Calculated properties

## monoclinic Ba2ZrTiO6 (Cm), neutral vacant O site (VO) (next to 2 Zr), pure-element reservoirs, 30-atom supercell
MACE-MPA-0 (machine-learned potential) results
formation energy: 5.96 eV

## monoclinic Ga5AlSb6 (P2), neutral antisite Sb on the Ga sublattice (SbGa) (site 1 of 3), pure-element reservoirs, 24-atom supercell
PBE results
remark: doubtful: it relaxed to a cell whose proportions differ from the given one's by over 8%
formation energy: 1.59 eV

## B20 cobalt monogermanide, neutral vacant Co site (VCo), supercell of 32 atoms, under cobalt-rich conditions
PBEsol results
formation energy: 0.72 eV

## triclinic Mg2CdZnO4 (P1), neutral vacant Zn site (VZn) (site 1 of 2), pure-element reservoirs, 32-atom supercell
PBE results
formation energy: 5.77 eV

## cubic AgSn2 (Fm-3m), neutral Sn interstitial (Sn_i), supercell of 24 atoms, under silver-rich conditions
PBE results
formation energy: 0.89 eV

## tetragonal Cu2CdTiS4 (I-42m), neutral vacant Ti site (VTi), pure-element reservoirs, 32-atom supercell
MACE-MPA-0+D3(BJ) (machine-learned potential) results
formation energy: 5.63 eV

## Si2CGe (P3m1), neutral Ge-on-C antisite (site 2 of 2), 32-atom cell, from the pure elements
PBEsol results
formation energy: 0.13 eV

## orthorhombic InGaPSb (Pmm2), neutral antisite P on the Sb sublattice (PSb), pure-element reservoirs, 32-atom supercell
PET-OMat-S (machine-learned potential) results
formation energy: -0.40 eV

## Sn3Si5C4Ge4 (P3m1), neutral Sn vacancy (next to 3 C), 48-atom cell, from the pure elements
LDA results
remark: doubtful: it includes the strain energy of another functional's geometry
formation energy: 2.14 eV

## rhombohedral YInN2 (R-3m), neutral vacant Y site (VY), pure-element reservoirs, 28-atom supercell
PBEsol results
formation energy: 8.63 eV

## monoclinic Ta2Nb2AsP3 (Cm), neutral vacant P site (VP) (site 3 of 3), pure-element reservoirs, 24-atom supercell
PBE results
formation energy: 4.37 eV

## hexagonal Y2Sc2Si3 (P-6m2), neutral Si interstitial (Si_i), pure-element reservoirs, 28-atom supercell
LDA results
remark: doubtful: it includes the strain energy of another functional's geometry
formation energy: -1.02 eV

## triclinic Cd3ZnS2Se2 (P1), neutral vacant Cd site (VCd) (next to 2 S and 2 Se), pure-element reservoirs, 32-atom supercell
PET-OMat-S (machine-learned potential) results
formation energy: 3.33 eV

## B6P5As (Cm), neutral As-on-P antisite (site 5 of 5), 36-atom cell, from the pure elements
WC results
remark: doubtful: it includes the strain energy of another functional's geometry
formation energy: 0.92 eV

## trigonal Mo4SSe3Te4 (P3m1), neutral antisite Te on the Se sublattice (TeSe) (site 2 of 3), pure-element reservoirs, 48-atom supercell
PET-OMat-S (machine-learned potential) results
remark: doubtful: it includes the strain energy of another functional's geometry
formation energy: 0.62 eV

## tetragonal Th2SiGeO8 (I-4m2), neutral O interstitial (O_i), pure-element reservoirs, 48-atom supercell
PBEsol results
formation energy: 1.31 eV

## orthorhombic WMo3Te8 (Pmm2), neutral vacant Te site (VTe) (site 3 of 4), pure-element reservoirs, 24-atom supercell
PBE results
remark: doubtful: it includes the strain energy of another functional's geometry
formation energy: 2.58 eV

## cubic ThSc3As4 (Pm-3m), neutral antisite Sc on the Th sublattice (ScTh), pure-element reservoirs, 32-atom supercell
r²SCAN results
formation energy: -0.80 eV

## orthorhombic LiAg3O2 (Ibam), neutral vacant Ag site (VAg) (4-fold site), pure-element reservoirs, 24-atom supercell
PET-MAD-S 1.6 (machine-learned potential) results
formation energy: 1.03 eV

## rhombohedral ZrHfCN (R3m), neutral vacant C site (VC), pure-element reservoirs, 28-atom supercell
PBE results
formation energy: 1.77 eV

## trigonal MoVS2Te2 (P3m1), neutral vacant vanadium site (Va_V), pure-element reservoirs, 24-atom supercell
MACE-MPA-0 (machine-learned potential) results
remark: doubtful: it includes the strain energy of another functional's geometry
formation energy: 2.25 eV

## SnScSbTe4, neutral Te vacancy (next to 3 Sb) in a sheet, 28-atom cell, from the pure elements
LDA results
formation energy: 1.52 eV

## orthorhombic NbW3S8 (Pmm2), neutral vacant S site (VS) (site 3 of 4), pure-element reservoirs, 24-atom supercell
PBE+D3(BJ) results
formation energy: 3.34 eV

## trigonal Al4Te2SeS (P3m1), neutral vacant Al site (VAl) (site 1 of 4), pure-element reservoirs, 32-atom supercell
PBE+D3 results
remark: doubtful: it includes the strain energy of another functional's geometry
formation energy: 1.41 eV

## tetragonal barium titanium oxide (P4mm), neutral H interstitial (H_i), pure-element reservoirs, 40-atom supercell
PBEsol results
formation energy: 3.27 eV

## rhombohedral GaAlAsSb (R3m), neutral vacant As site (VAs), pure-element reservoirs, 28-atom supercell
PBEsol results
formation energy: 2.98 eV

## tetragonal Mg3As2 (trimagnesium diarsenide) (P4_2/nmc), neutral vacant Mg site (VMg) (site 3 of 3), supercell of 40 atoms, under magnesium-rich conditions
rSCAN results
remark: doubtful: it includes the strain energy of another functional's geometry
formation energy: 3.70 eV

## orthorhombic HfPtSi (Pnma), neutral vacant Hf site (VHf), pure-element reservoirs, 24-atom supercell
PBEsol results
remark: doubtful: it includes the strain energy of another functional's geometry
formation energy: 4.06 eV

## tetragonal CuAlCr4S8 (I-4m2), neutral vacant Cr site (VCr), pure-element reservoirs, 28-atom supercell
r²SCAN results
remark: doubtful: it includes the strain energy of another functional's geometry
formation energy: 4.54 eV

## orthorhombic HfZrTi2O8 (Pmm2), neutral Zr interstitial (Zr_i), pure-element reservoirs, 24-atom supercell
AM05 results
remark: doubtful: it includes the strain energy of another functional's geometry
formation energy: 1.21 eV

## Ga4As3P (P-43m), neutral P vacancy, 32-atom cell, from the pure elements
PET-OMat-S (machine-learned potential) results
formation energy: 3.15 eV

## orthorhombic InAs (indium(III) arsenide) (Imm2), neutral antisite In on the As sublattice (InAs), +2.25% biaxial (110) strain, 32-atom supercell, As-rich conditions
PBE+D4 results
remark: doubtful: it includes the strain energy of another functional's geometry
formation energy: 2.01 eV